Calculated properties

At the DFT-r2SCAN level, Zr3S4Te2 [P3m1] (at 1.5 GPa) shows a density of electronic states g(E) within roughly 0.2 eV on either side of the Fermi level of 0.216 states/eV per atom.
At the HSE06+D3(BJ) level, C$_{11}$H$_{15}$CuCl$_2$N$_2$O$_2$ [P1, No. 1] (at 2 GPa) shows a calculated VBM–CBM gap of 1.49 eV.
At the DFT-r2SCAN level, a two-dimensional (2D) nanosheet of MoReS$_4$ (+1.5% biaxial strain in its plane) shows a density of electronic states g(E) within roughly 0.2 eV on either side of the Fermi level of 0.482 states/eV per atom, a total energy per atom referenced to zero strain of 1.497 meV/atom and a mean in-plane stress (σ$_{xx}$ + σ$_{yy}$)/2 (negative in compression) of 0.830 N/m.
According to r2SCAN+SOC, Na2LiNiH6 [Fm-3m] has a density of electronic states g(E) within roughly 0.2 eV on either side of the Fermi level of 0.247 states/eV per atom.
According to GW (G₀W₀@PBE), GaAl$_2$P$_3$ [P3m1, No. 156] (+1.6% uniaxial strain along [0001]) has a calculated VBM–CBM gap of 2.18 eV.
At the DFT-PBEsol level, K$_2$TaBr$_6$ [Fm$\bar{3}$m, No. 225] (-0.75% biaxial strain in the (001) plane) shows a calculated VBM–CBM gap of 0.00 eV.
At the DFT-HSE06 level, SrZrN$_2$ [I$\bar{4}$2d, No. 122] (at 4.5 GPa) shows a unit cell dimension a of 5.815 Å, a c-axis lattice parameter of 7.945 Å, a mass per unit volume of 5.115 g/cm³, an average nearest-neighbor distance of 2.181 Å, a shortest center-to-vertex distance in the Sr coordination polyhedron of 2.547 Å and a longest Sr bond length in the first coordination shell of 2.547 Å.
At the PET-OMAD-S+D3(BJ) (machine-learned potential) level, Cd$_2$Zn$_3$Se$_3$Te$_2$ [Cm, No. 8] shows a B$_0$ of 57 GPa.
At the PET-OMat-S+D3(BJ) (machine-learned potential) level, Au$_2$CuAgIn$_4$Te$_8$ [Amm2, No. 38] (+3% biaxial strain in the (001) plane, other dimensions held) shows a total energy per atom referenced to zero strain of 16.20 meV/atom and an average in-plane normal stress (+ tensile, − compressive) of 2.515 GPa.
At the rVV10 level, bismuth diselenide [P$\bar{1}$, No. 2] (at 4 GPa) shows a longest Bi bond length in the first coordination shell of 3.280 Å and a relative change in volume ΔV/V$_0$ of -11.60 %.
At the optB88-vdW level, Cd$_3$ZnS$_2$Te$_2$ [R3m, No. 160] (-1% biaxial strain in the (0001) plane) shows a V/N of 29.2 Å³/atom.
According to DFT-r2SCAN, La$_3$TaS$_7$ [Cmcm, No. 63] (+2% biaxial strain in the (001) plane) has a total energy per atom referenced to zero strain of 7.778 meV/atom and an average in-plane normal stress (+ tensile, − compressive) of 2.555 GPa.
At the PET-OMat-S (machine-learned potential) level, VPt$_4$Ge$_3$ [I4/mmm, No. 139] (remark: without LO-TO splitting) shows a highest Γ-point phonon frequency of 227 cm-1.
At the DFT-PBEsol level, WAs2 [C2/m] shows a heat of formation of 0.41 eV/atom.
At the DD-r2SCANH level, Mn$_2$SnSe$_4$ [I$\bar{4}$2m, No. 121] (on the lattice of Mn2GeSe4) shows a net spin moment of 0.00 μ_B/atom.
According to PET-OMat-S (machine-learned potential), PtCo$_2$Ni$_2$Al$_5$ [R3m, No. 160] (remark: without LO-TO splitting) has a highest Γ-point phonon frequency of 338 cm-1.
According to MGGAC, C$_{14}$H$_6$Br$_2$O$_2$ [P$\bar{1}$, No. 2] has a m$_e$* of 4.70 m₀.
At the DFT-r2SCAN level, KCo$_2$F$_5$ [Imma, No. 74] shows a net spin moment of 0.00 μ_B/atom.
According to DFT-HSE06, Sr3LiPd3 [Cmcm] (+5.4% shear strain between [010] and [100]) has a calculated VBM–CBM gap of 0.00 eV.
According to DFT-r2SCAN, PbLa$_3$Te$_4$ [Cmmm, No. 65] has a mass per unit volume of 6.809 g/cm³, an average nearest-neighbor distance of 3.245 Å, a unit cell dimension a of 9.256 Å, a lattice parameter b of 13.04 Å, a c-axis lattice parameter of 4.585 Å and a mean Pb-site bond distance (CN = 6) of 3.236 Å.
At the DFT-HSE06 level, In3BP4 [Amm2] shows a calculated direct gap E$_g$,dir of 0.713 eV.
According to DFT-HSE06, Li$_2$Ti$_7$Nb$_6$O$_{30}$ [P3, No. 143] (-4.5% uniaxial strain along [1-100], other dimensions held) has a calculated direct gap E$_g$,dir of 4.042 eV, a total energy per atom referenced to zero strain of 15.43 meV/atom and a uniaxial normal stress (compression negative) of -9.516 GPa.
At the DFT-PBEsol level, BaAuZn2Ga [I4mm] shows a lowest optical phonon frequency at Γ (imaginary shown as negative) of 51.79 cm-1.
At the PBEsol+DMFT level, TiMnFe$_2$Ir$_2$Al$_2$ [P$\bar{4}$m2, No. 115] shows a maximum long-time d-shell magnetic moment in the paramagnetic phase of 3.221 μB and a largest unscreened (instantaneous) d-shell local moment of 3.455 μB.